First-principles data

WMo2Te2O15 [P1] by r²SCAN, of the electrons alone, at long wavelengths → refraction index 2.477, optical anisotropy Δn 0.107
tetragonal CsLuInF7 [P4mm, no. 99] by r²SCAN, of the electrons alone, at long wavelengths → refraction index 1.442, optical anisotropy Δn 0.000